{"formula": "rock-salt LaN", "sg": "No. 225", "case": "uniaxial [001] strain of -1.2%", "xc": "revPBE", "computed band gap [eV]": 0.00}
{"formula": "ordered Sc0.8Al0.2N", "sg": "No. 166", "xc": "GGA-PBEsol", "remark": "doubtful: the gap is so narrow that the bands may be crossed or inverted", "computed band gap [eV]": 0.07}
{"formula": "HfSi3O8", "sg": "No. 5", "case": "uniaxial [001] strain of +1.6%", "xc": "GGA-PBE", "remark": "doubtful", "direction-averaged hole mass mh (harmonic mean) [m_e]": 2.086}
{"formula": "Tl2ZnSnS4 (thallium zinc tin sulfide)", "sg": "No. 12", "xc": "GGA-PBE", "remark": "doubtful", "conduction-band effective mass [m_e]": 0.39}
{"formula": "YInAlN3 (yttrium indium aluminum nitride)", "sg": "No. 4", "case": "shear strain of +2.4% between the [100] and [010] directions", "xc": "mBJ", "computed band gap [eV]": 3.17}
{"formula": "HfVN2 (hafnium vanadium nitride)", "sg": "No. 123", "xc": "MACE-MPA-0 (machine-learned potential)", "remark": "not the ground state", "frequency of the lowest Γ-point optical mode (negative values denote imaginary frequencies) [1/cm]": 85.51}
{"formula": "intermetallic TiAl2NbCo8", "sg": "No. 160", "xc": "GGA-PBEsol", "N(E) within ~0.4 eV of EF [states/eV per atom]": 1.266, "spin polarisation near the Fermi level [%]": -33.55, "maximum local spin moment [Bohr magnetons]": 1.023}
{"formula": "SnHfSi2O8", "sg": "No. 8", "xc": "GGA-PBEsol", "formation energy per atom [eV atom⁻¹]": -2.62}
{"formula": "In4Ga2P3Sb3", "sg": "No. 8", "case": "under biaxial strain of +0.8% in the (001) plane", "xc": "MACE-MPA-0+D3(BJ) (machine-learned potential)", "strain energy per atom [meV atom⁻¹]": 0.847, "⟨σ∥⟩ (tension positive) [GPa]": 0.605}
{"formula": "ordered In0.5GaAl0.5O3", "sg": "No. 8", "case": "uniaxial [001] strain of +2%", "xc": "HSE06@PBE", "computed lowest direct bandgap [eV]": 3.709}
{"formula": "Ge2C3", "sg": "R3m", "xc": "PET-MAD-S 1.6 (machine-learned potential)", "formation energy per atom [eV atom⁻¹]": 0.85}
{"formula": "B2 NiAl", "sg": "Pm-3m", "case": "at 3 GPa", "xc": "BLYP", "computed band gap [eV]": 0.00, "experiment": "NiAl (CsCl structure, Pm-3m) at ambient pressure: band gap 0 eV (metallic, no gap)"}
{"formula": "TlAg3O2 (thallium silver oxide)", "sg": "No. 166", "case": "at 7.5 GPa", "xc": "GGA-PBEsol", "N(E) within ~0.2 eV of EF [states/eV per atom]": 0.057}
{"formula": "Al7InN4P4", "sg": "Cm", "xc": "GGA-PBE", "conduction-band effective mass [m_e]": 0.22}
{"formula": "Pb4C3Ge", "sg": "No. 38", "xc": "PET-OMAD-S (machine-learned potential)", "formation energy per atom [eV atom⁻¹]": 1.31}
{"formula": "Ca2RuO4", "sg": "Cmce", "case": "+2% biaxial strain in the (001) plane", "xc": "r²SCAN", "cell length a [angstrom]": 12.77, "b-axis lattice constant [angstrom]": 5.393, "cell parameter along the c axis [angstrom]": 5.173, "density [g/cm^3]": 4.573, "mean nearest-neighbour distance [angstrom]": 2.095, "shortest bond length from O to its first coordination sphere [angstrom]": 1.937}
{"formula": "InWO3 (indium tungsten oxide)", "sg": "No. 221", "case": "uniaxial [001] strain of +1.5%", "xc": "GGA-PBEsol", "frequency of the lowest Γ-point optical mode (negative values denote imaginary frequencies) [1/cm]": 94.92}
{"formula": "ScGe2GaSe5", "sg": "No. 156", "xc": "rVV10", "formation energy per atom [eV atom⁻¹]": -0.67}
{"formula": "NiAs-type MoN", "case": "uniaxial [0001] strain of +2.25%", "xc": "GGA-PBEsol", "N(E) within ~0.2 eV of EF [states/eV per atom]": 0.501, "avg. Fermi velocity vF [10⁵ m/s]": 6.798, "uniaxial stress (tension positive) [GPa]": 15.63}
{"formula": "ordered PtGe0.125Si0.875", "sg": "No. 6", "case": "under biaxial strain of -1.5% in the (010) plane", "xc": "r²SCAN", "V/N [Å^3/atom]": 15.1}
{"formula": "PbO (lead oxide)", "case": "sheet", "xc": "LDA", "computed lowest direct bandgap [eV]": 2.721}
{"formula": "Ti3InN4 (titanium indium nitride)", "sg": "No. 221", "xc": "MACE-MPA-0 (machine-learned potential)", "formation energy per atom [eV atom⁻¹]": -1.06}
{"formula": "ordered Ge0.25Si0.75", "sg": "No. 8", "case": "under biaxial strain of -3% in the (001) plane", "xc": "GFN1-xTB (tight binding)", "strain energy per atom [meV atom⁻¹]": 23.11, "⟨σ∥⟩ (tension positive) [GPa]": -5.674}
{"formula": "ordered PdNiGe0.5Si0.5", "sg": "No. 187", "xc": "GGA-PBEsol", "formation energy per atom [eV atom⁻¹]": -0.37}
{"formula": "ordered NaCrP0.25As0.75", "sg": "No. 25", "xc": "GGA-PBEsol", "computed band gap [eV]": 0.00}
{"formula": "GaAlB2N4", "sg": "Amm2", "case": "+2% uniaxial strain along [100], other dimensions held", "xc": "GGA-PBEsol", "remark": "without LO-TO splitting", "highest phonon wavenumber at q = 0 (without LO–TO splitting) [1/cm]": 923}
{"formula": "vacancy-ordered double perovskite Rb2SnBr6", "sg": "No. 225", "case": "under biaxial strain of +1% in the (110) plane", "xc": "GGA-PBE", "remark": "without LO-TO splitting", "highest phonon wavenumber at q = 0 (without LO–TO splitting) [1/cm]": 200}
{"formula": "intermetallic Ti4PtZn", "sg": "No. 12", "case": "in the Zr4PtZn lattice", "xc": "PBE+rVV10L", "computed band gap [eV]": 0.00}
{"formula": "KGeAsBr2", "sg": "No. 187", "case": "at 1.5 GPa", "xc": "GGA-PBE", "N(E) within ~0.2 eV of EF [states/eV per atom]": 1.202}
{"formula": "LaTe2 (lanthanum telluride)", "sg": "No. 205", "xc": "rVV10", "remark": "doubtful: it includes the strain energy of another functional's geometry", "total-energy difference E − E_P4/nmm [meV atom⁻¹]": 324.1}
{"formula": "TaSn2S3Se3", "sg": "No. 156", "case": "at 1.5 GPa", "xc": "PBE+D3(BJ)", "V/N [Å^3/atom]": 21.7}
{"formula": "In5GaAs5Sb", "sg": "P3m1", "xc": "r²SCAN", "Hill-averaged shear modulus GH [GPa]": 27.21, "isotropic Young's modulus in the Voigt–Reuss–Hill (VRH) scheme [GPa]": 70.11, "elastic modulus C11 [GPa]": 92.46, "elastic modulus C12 [GPa]": 40.56, "elastic modulus C13 [GPa]": 28.89, "elastic modulus C33 [GPa]": 116.1}